gaseous Hhfac⁺, doublet, cation of: hexafluoroacetylacetone (enol); ωB97X-D3(BJ); Hirshfeld charge q of the O atom without O–H bonds -0.10 e; lowest Hirshfeld spin population among the fluorine atoms 0.00; highest F Hirshfeld spin population 0.01; lowest Hirshfeld spin population on one C atom that bears no H 0.00; highest Hirshfeld spin population on one C atom that bears no H 0.09; Hirshfeld group spin population ρ_spin(OH) 0.17